Relaxed structures from a DFT study of Ni on Ga's site at the As core of the perfect 60° dislocation in GaAs (F-43m)

They can include metastable forms and reference structures, such as a clean host or a free molecule. Learned potentials proposed many of the starting structures, and made any amorphous part.

The defect in the dipole's cell (As288Ga287Ni, charge +2, net moment 0.8 μB), relaxed in r2SCAN:
576
Lattice="18.9511 -19.7375 -0.8986 22.6495 19.7375 0.508 0 0 16.0337" pbc="T T T"
As 24.816 -0.432 -0.215
As 23.007 -3.706 0.023
Ga 18.321 -2.87 0.007
Ga 25.318 -2.87 0.025
Ga 23.179 -6.171 0.15
As 16.076 -3.74 0.093
As 20.67 -16.86 0.19
Ga 23.052 -16.037 0.177
As 23.2 -13.566 0.229
Ga 25.563 -12.774 0.25
As 25.61 -10.279 0.237
Ga 20.929 -9.451 0.225
As 20.869 -6.987 0.17
As 27.956 -6.914 0.218
Ga 16.259 -6.186 0.227
As 30.336 -3.431 0.196
Ga 16.129 -16.033 0.255
As 16.279 -13.577 0.321
Ga 18.583 -12.737 0.261
As 18.622 -10.279 0.268
Ga 27.952 -9.431 0.284
Ga 30.299 -5.987 0.28
Ga 14.066 -9.479 0.38
As 14.002 -7.053 0.384
Ga 11.648 -3.021 0.435
As 11.151 -0.658 0.403
As 11.782 -10.291 0.502
Ga 32.881 -2.738 0.492
Ga 9.457 -6.354 0.598
As 40.482 -0.433 0.632
As 7.154 -7.048 0.71
As 9.46 -3.962 0.724
As 33.513 -0.318 0.73
Ga 35.925 0.443 0.682
As 36.468 2.868 0.828
Ga 5.178 -2.848 0.857
As 5.761 -0.438 1.035
Ga 1.277 0.436 0.986
Ga 32.142 3.964 1.001
Ga 34.445 7.039 0.953
Ga 8.174 0.39 1.055
As 29.906 3.102 1.144
As 32.132 6.353 1.055
As 8.841 2.787 1.156
Ga 27.562 7.071 1.237
As 27.519 9.493 1.25
Ga 29.81 10.279 1.153
Ga 11.364 3.475 1.301
As 11.319 6.021 1.272
Ga 13.653 6.939 1.344
As 13.659 9.457 1.287
Ga 22.973 10.284 1.347
Ga 25.331 13.594 1.327
Ga 25.446 3.741 1.42
As 18.406 6.16 1.42
As 25.311 6.187 1.355
Ga 20.712 6.987 1.41
As 20.669 9.449 1.377
Ga 16.004 10.28 1.354
As 23.029 12.742 1.371
As 16.068 12.767 1.355
Ga 18.429 13.563 1.39
As 18.637 16.028 1.447
As 25.511 16.047 1.4
Ga 21.016 16.871 1.442
As 16.255 2.848 1.488
As 23.208 2.86 1.517
Ga 18.559 3.697 1.511
As 14.456 -0.518 1.615
Ga 16.689 0.406 1.703
Ga 23.614 0.42 1.746
As 21.351 -0.437 1.767
As 28.269 -0.357 1.789
As 19.505 -3.709 2.034
Ga 21.787 -2.879 1.998
As 26.598 -3.654 2.075
Ga 14.93 -2.915 2.091
Ga 28.948 -2.77 2.13
Ga 30.273 0.896 2.075
As 17.213 -16.879 2.245
Ga 19.55 -16.024 2.202
Ga 22.046 -12.737 2.234
As 22.093 -10.268 2.232
Ga 24.424 -9.455 2.231
As 17.412 -7.004 2.233
As 24.385 -6.976 2.171
Ga 19.694 -6.167 2.166
Ga 26.713 -6.134 2.198
As 19.715 -13.563 2.257
Ga 15.185 -12.728 2.339
As 29.118 -10.308 2.308
Ga 17.483 -9.455 2.278
As 31.477 -6.88 2.315
As 15.199 -10.291 2.371
Ga 12.869 -6.271 2.411
As 12.751 -3.859 2.408
Ga 10.633 -9.52 2.522
Ga 33.856 -6.118 2.454
As 34.023 -3.634 2.501
As 10.605 -7.116 2.574
Ga 36.462 -2.859 2.556
Ga 39.385 0.421 2.644
Ga 6.066 -6.21 2.739
As 36.997 -0.43 2.669
As 6.154 -3.779 2.838
Ga 8.449 -3.087 2.773
Ga 32.583 0.725 2.779
Ga 35.469 3.786 2.851
As 35.544 6.208 2.935
As 2.294 -0.414 3.017
Ga 4.668 0.444 3.027
As 33.178 3.082 2.974
As 9.047 -0.723 3.071
As 5.216 2.87 3.096
Ga 7.656 3.641 3.149
Ga 30.996 7.11 3.081
As 30.961 9.513 3.134
Ga 28.764 3.897 3.165
As 7.762 6.126 3.175
As 28.717 6.305 3.224
As 12.671 2.726 3.348
Ga 10.14 6.903 3.252
As 24.109 9.456 3.344
Ga 12.487 10.328 3.269
Ga 26.39 10.303 3.27
As 26.421 12.739 3.315
As 26.597 2.911 3.431
Ga 14.994 3.652 3.45
As 14.879 6.134 3.371
As 21.88 6.161 3.419
Ga 17.207 6.974 3.41
Ga 24.16 7.006 3.363
As 17.179 9.45 3.368
Ga 19.508 10.268 3.381
As 19.572 12.734 3.394
Ga 21.9 13.568 3.383
As 22.102 16.028 3.445
Ga 24.436 16.892 3.416
Ga 13.163 0.274 3.502
As 19.764 2.862 3.54
Ga 22.041 3.705 3.506
Ga 20.16 0.416 3.738
Ga 27.037 0.494 3.74
As 17.895 -0.436 3.752
As 24.811 -0.432 3.797
As 23.004 -3.708 4.035
Ga 18.333 -2.871 4.022
Ga 25.314 -2.87 4.035
As 16.091 -3.742 4.112
As 20.651 -16.856 4.206
Ga 23.027 -16.02 4.201
As 23.192 -13.555 4.244
Ga 20.929 -9.453 4.237
As 20.866 -6.988 4.182
As 27.957 -6.916 4.226
Ga 16.263 -6.186 4.239
Ga 23.177 -6.175 4.162
As 30.339 -3.431 4.204
Ga 16.134 -16.035 4.265
As 16.28 -13.577 4.332
Ga 25.553 -12.758 4.271
Ga 18.585 -12.739 4.271
As 18.621 -10.279 4.28
As 25.607 -10.27 4.251
Ga 27.953 -9.434 4.293
Ga 30.3 -5.988 4.289
Ga 14.069 -9.482 4.391
As 14.009 -7.059 4.399
Ga 11.638 -3.031 4.425
As 11.123 -0.661 4.383
As 11.785 -10.294 4.501
Ga 32.886 -2.738 4.5
Ga 9.465 -6.383 4.607
As 7.155 -7.061 4.715
As 9.463 -4 4.726
As 40.438 -0.433 4.653
As 33.524 -0.319 4.737
Ga 35.939 0.442 4.689
As 36.472 2.869 4.838
Ga 5.158 -2.857 4.859
As 5.699 -0.439 5.046
Ga 8.108 0.348 5.034
Ga 1.204 0.446 5.023
Ga 32.142 3.963 5.008
Ga 34.446 7.037 4.956
As 32.132 6.352 5.061
As 8.819 2.749 5.158
As 29.906 3.101 5.15
Ga 27.561 7.067 5.245
Ga 29.809 10.269 5.16
Ga 11.349 3.466 5.302
As 11.313 6.012 5.28
As 13.655 9.451 5.294
As 27.517 9.488 5.258
Ga 25.325 13.586 5.334
Ga 25.445 3.739 5.429
As 18.402 6.157 5.428
As 25.31 6.184 5.364
Ga 13.65 6.932 5.35
Ga 20.709 6.984 5.418
As 20.666 9.446 5.385
Ga 16 10.276 5.363
Ga 22.969 10.281 5.355
As 23.023 12.739 5.379
As 16.063 12.764 5.364
Ga 18.422 13.56 5.4
As 25.497 16.039 5.409
As 16.25 2.846 5.497
As 23.207 2.859 5.527
Ga 18.555 3.693 5.518
As 18.625 16.025 5.458
Ga 20.997 16.867 5.457
As 14.434 -0.523 5.618
Ga 16.672 0.402 5.707
As 21.346 -0.437 5.788
As 28.271 -0.359 5.795
Ga 23.61 0.419 5.762
Ga 21.786 -2.879 6.012
As 19.502 -3.708 6.054
As 26.599 -3.656 6.082
Ga 14.924 -2.914 6.096
Ga 28.948 -2.772 6.138
Ga 30.276 0.893 6.072
Ga 19.547 -16.023 6.225
As 22.093 -10.27 6.246
As 24.387 -6.981 6.184
Ga 19.692 -6.166 6.18
Ga 26.714 -6.137 6.206
As 17.211 -16.88 6.261
As 19.715 -13.563 6.272
Ga 22.046 -12.738 6.255
As 29.117 -10.315 6.317
Ga 17.48 -9.451 6.29
Ga 24.426 -9.461 6.25
As 17.407 -6.999 6.251
As 31.476 -6.883 6.324
Ga 15.183 -12.725 6.351
As 15.194 -10.286 6.388
Ga 12.865 -6.267 6.417
As 12.743 -3.852 6.409
Ga 10.639 -9.543 6.527
Ga 33.854 -6.12 6.465
As 34.021 -3.635 6.513
As 10.616 -7.148 6.574
Ga 36.46 -2.86 6.572
Ga 6.062 -6.224 6.739
As 36.992 -0.43 6.689
Ga 39.378 0.421 6.678
As 6.141 -3.793 6.833
Ga 8.437 -3.119 6.759
Ga 32.584 0.724 6.782
Ga 35.468 3.789 6.859
As 35.542 6.213 6.944
As 9.005 -0.746 7.044
As 2.26 -0.415 7.028
Ga 4.62 0.445 7.035
As 33.177 3.083 6.982
As 5.2 2.865 7.107
Ga 30.996 7.103 7.088
As 30.962 9.504 7.141
Ga 7.641 3.627 7.153
Ga 28.764 3.893 7.173
As 7.759 6.114 7.183
As 28.717 6.301 7.231
Ga 10.137 6.895 7.262
Ga 12.486 10.323 7.278
Ga 26.387 10.296 7.277
As 26.415 12.732 7.321
As 12.662 2.722 7.351
As 26.597 2.909 7.439
As 14.875 6.131 7.38
As 21.877 6.157 7.428
Ga 17.204 6.971 7.418
Ga 24.157 7.002 7.371
As 17.176 9.447 7.376
As 24.106 9.451 7.351
Ga 19.505 10.265 7.389
As 19.568 12.731 7.402
Ga 21.895 13.565 7.392
Ga 24.424 16.888 7.426
Ga 13.14 0.27 7.505
As 19.758 2.859 7.549
Ga 14.985 3.65 7.456
Ga 22.036 3.701 7.515
As 22.093 16.024 7.455
Ga 27.041 0.493 7.748
As 17.856 -0.435 7.773
As 24.817 -0.434 7.805
Ga 20.133 0.413 7.754
As 23.007 -3.707 8.043
Ga 18.315 -2.869 8.036
Ga 25.318 -2.871 8.044
As 16.066 -3.727 8.134
As 20.659 -16.859 8.225
Ga 23.04 -16.036 8.232
Ga 20.928 -9.451 8.247
As 20.868 -6.988 8.19
As 27.956 -6.921 8.234
Ga 23.179 -6.172 8.17
As 30.337 -3.434 8.213
Ga 16.129 -16.034 8.277
As 16.278 -13.578 8.341
As 23.197 -13.568 8.262
Ga 25.565 -12.794 8.299
Ga 18.583 -12.738 8.282
As 18.621 -10.279 8.288
As 25.612 -10.293 8.267
Ga 27.952 -9.441 8.303
Ga 16.25 -6.175 8.256
Ga 30.299 -5.991 8.297
Ga 14.061 -9.468 8.407
As 13.992 -7.038 8.421
Ga 11.624 -3.018 8.423
As 11.077 -0.651 8.357
As 11.782 -10.292 8.52
Ga 32.881 -2.739 8.51
Ga 9.47 -6.423 8.598
As 7.152 -7.072 8.716
As 9.474 -4.046 8.692
As 40.459 -0.434 8.677
As 33.514 -0.318 8.747
Ga 35.926 0.444 8.702
As 36.467 2.87 8.847
Ga 5.153 -2.871 8.855
As 5.657 -0.445 9.039
Ga 8.023 0.369 8.959
Ga 32.143 3.964 9.017
Ga 34.446 7.039 8.97
Ga 1.24 0.44 9.068
As 32.132 6.352 9.072
As 8.806 2.735 9.168
As 29.907 3.102 9.159
Ga 29.807 10.259 9.165
Ga 11.339 3.456 9.306
As 11.308 6.005 9.292
Ga 27.559 7.062 9.252
As 13.654 9.448 9.304
As 27.515 9.482 9.264
Ga 25.321 13.584 9.339
Ga 25.445 3.737 9.437
As 18.399 6.153 9.436
As 25.308 6.181 9.371
Ga 13.646 6.928 9.36
Ga 20.706 6.981 9.426
As 20.663 9.443 9.393
Ga 16 10.274 9.372
Ga 22.967 10.278 9.362
As 23.02 12.736 9.386
As 16.064 12.763 9.374
Ga 18.425 13.559 9.411
As 25.49 16.037 9.415
As 16.238 2.845 9.506
As 23.206 2.857 9.534
Ga 18.549 3.688 9.527
As 18.631 16.025 9.471
Ga 21.007 16.868 9.476
As 14.333 -0.504 9.681
Ga 16.611 0.397 9.731
As 21.349 -0.439 9.788
As 28.271 -0.359 9.804
Ga 23.612 0.419 9.765
Ga 21.787 -2.88 10.017
As 19.504 -3.71 10.056
As 26.601 -3.656 10.091
Ga 14.891 -2.896 10.123
Ga 28.949 -2.772 10.146
Ga 30.273 0.896 10.088
Ga 19.546 -16.022 10.236
As 24.387 -6.979 10.189
Ga 19.693 -6.167 10.185
Ga 26.715 -6.137 10.214
As 17.209 -16.88 10.27
As 19.714 -13.562 10.279
Ga 22.046 -12.736 10.263
As 22.094 -10.269 10.252
As 29.117 -10.318 10.326
Ga 17.481 -9.453 10.296
Ga 24.426 -9.457 10.253
As 17.41 -7.002 10.253
As 31.476 -6.884 10.332
Ga 15.182 -12.726 10.357
As 15.196 -10.289 10.391
Ga 12.839 -6.239 10.441
As 12.696 -3.807 10.446
Ga 10.634 -9.531 10.547
Ga 33.854 -6.12 10.473
As 34.02 -3.635 10.521
As 10.596 -7.13 10.601
Ga 36.459 -2.86 10.58
Ga 6.052 -6.247 10.741
Ga 8.426 -3.231 10.718
As 36.988 -0.429 10.696
Ga 39.373 0.421 10.686
As 6.122 -3.82 10.83
Ga 32.581 0.726 10.795
As 8.937 -0.851 10.899
Ga 35.467 3.788 10.87
As 33.176 3.083 10.992
As 35.541 6.211 10.955
As 2.337 -0.419 11.064
Ga 4.75 0.407 11.128
As 5.232 2.846 11.132
Ga 30.995 7.107 11.098
Ga 7.694 3.535 11.239
Ga 28.764 3.896 11.181
As 7.778 6.06 11.213
As 28.716 6.303 11.24
As 30.959 9.509 11.153
Ga 10.137 6.89 11.281
Ga 12.486 10.323 11.287
Ga 26.383 10.288 11.284
As 26.408 12.722 11.326
As 12.637 2.78 11.394
As 26.597 2.91 11.447
As 14.875 6.136 11.391
As 21.876 6.157 11.436
Ga 17.206 6.973 11.427
Ga 24.156 7 11.379
As 17.179 9.449 11.385
As 24.103 9.448 11.359
Ga 19.508 10.267 11.398
As 19.575 12.733 11.412
Ga 21.904 13.568 11.404
Ga 24.451 16.894 11.449
Ga 14.989 3.657 11.47
Ga 22.037 3.701 11.522
As 22.113 16.027 11.469
Ga 13.071 0.359 11.611
As 19.759 2.86 11.556
Ga 20.142 0.414 11.749
As 17.872 -0.439 11.759
As 24.816 -0.433 11.811
Ga 27.041 0.494 11.755
As 23.008 -3.707 12.049
Ga 18.321 -2.872 12.037
As 16.076 -3.739 12.124
Ga 25.318 -2.87 12.051
As 20.662 -16.86 12.228
Ga 23.046 -16.031 12.229
As 20.869 -6.988 12.196
As 27.957 -6.917 12.242
Ga 23.179 -6.173 12.176
As 30.337 -3.433 12.221
Ga 16.128 -16.033 12.284
As 16.278 -13.577 12.348
As 23.199 -13.562 12.264
Ga 25.567 -12.775 12.288
Ga 18.582 -12.737 12.288
As 18.622 -10.279 12.294
As 25.611 -10.281 12.265
Ga 20.929 -9.451 12.253
Ga 27.954 -9.436 12.309
Ga 16.255 -6.186 12.256
Ga 30.3 -5.989 12.305
As 10.86 -0.663 12.297
Ga 14.063 -9.476 12.407
As 13.996 -7.049 12.412
As 11.781 -10.291 12.53
Ga 11.537 -3.045 12.484
Ga 32.881 -2.738 12.518
Ga 9.447 -6.402 12.632
As 7.137 -7.065 12.735
As 40.459 -0.432 12.678
Ga 35.926 0.444 12.71
As 9.387 -4.014 12.756
As 33.515 -0.318 12.756
Ga 5.24 -2.793 12.861
As 36.467 2.869 12.856
As 6.094 -0.446 12.996
Ni 8.596 0.12 12.973
Ga 32.141 3.965 13.026
Ga 34.444 7.039 12.979
Ga 1.241 0.435 13.061
As 32.131 6.353 13.081
As 8.892 2.545 13.216
As 29.905 3.103 13.169
Ga 29.803 10.264 13.179
As 11.319 6.025 13.307
Ga 27.559 7.064 13.262
As 13.659 9.455 13.313
As 27.512 9.485 13.275
Ga 25.346 13.602 13.349
Ga 11.283 3.483 13.352
Ga 25.446 3.738 13.445
As 18.403 6.158 13.445
As 25.309 6.183 13.38
Ga 13.652 6.937 13.373
Ga 20.711 6.986 13.435
As 20.67 9.449 13.402
Ga 16.003 10.279 13.381
Ga 22.975 10.287 13.372
As 23.039 12.746 13.396
As 16.067 12.766 13.382
Ga 18.427 13.562 13.418
As 25.562 16.057 13.42
As 16.246 2.849 13.515
As 23.207 2.858 13.542
Ga 18.554 3.693 13.535
As 18.633 16.027 13.477
Ga 21.009 16.869 13.48
As 14.387 -0.518 13.64
Ga 16.645 0.401 13.707
As 21.351 -0.438 13.791
As 28.27 -0.358 13.812
Ga 23.613 0.419 13.772
Ga 21.787 -2.879 14.023
As 19.505 -3.71 14.061
As 26.6 -3.655 14.099
Ga 14.903 -2.92 14.104
Ga 30.273 0.897 14.095
Ga 19.547 -16.02 14.234
As 24.387 -6.977 14.196
Ga 19.694 -6.167 14.191
Ga 26.715 -6.135 14.222
Ga 28.949 -2.771 14.155
As 17.21 -16.879 14.275
As 19.715 -13.561 14.285
Ga 22.046 -12.734 14.264
As 22.094 -10.267 14.259
As 29.119 -10.303 14.335
Ga 17.481 -9.454 14.302
Ga 24.426 -9.456 14.258
As 17.412 -7.004 14.258
As 31.477 -6.879 14.341
Ga 15.182 -12.726 14.364
As 15.196 -10.289 14.396
Ga 12.853 -6.265 14.431
As 12.719 -3.844 14.43
Ga 33.856 -6.117 14.481
As 34.021 -3.633 14.529
Ga 10.632 -9.528 14.555
As 10.599 -7.125 14.612
Ga 36.46 -2.859 14.586
As 36.989 -0.429 14.703
Ga 39.375 0.421 14.687
Ga 6.07 -6.196 14.763
Ga 8.452 -3.031 14.796
Ga 32.58 0.726 14.802
As 6.164 -3.758 14.862
Ga 35.466 3.789 14.878
As 2.399 -0.42 15.012
Ga 4.852 0.41 14.97
As 33.176 3.083 15
As 35.542 6.211 14.963
As 9.107 -0.649 15.09
As 5.26 2.857 15.109
Ga 7.712 3.596 15.118
Ga 30.995 7.109 15.108
Ga 28.764 3.896 15.191
As 7.779 6.099 15.19
As 28.716 6.304 15.25
As 30.959 9.511 15.162
Ga 10.14 6.911 15.28
Ga 12.489 10.33 15.295
Ga 26.392 10.307 15.295
As 26.426 12.745 15.341
As 12.67 2.737 15.371
As 14.882 6.137 15.399
As 21.88 6.161 15.444
Ga 17.208 6.977 15.436
Ga 24.16 7.007 15.388
As 17.182 9.453 15.393
As 24.111 9.458 15.369
Ga 19.511 10.271 15.406
As 19.579 12.737 15.418
Ga 21.909 13.572 15.407
Ga 24.47 16.9 15.428
As 26.597 2.911 15.456
Ga 14.988 3.655 15.479
Ga 22.04 3.705 15.53
As 22.126 16.03 15.466
Ga 13.169 0.289 15.568
As 19.762 2.862 15.564
As 17.875 -0.435 15.761
Ga 20.146 0.414 15.753
Ga 27.041 0.495 15.764
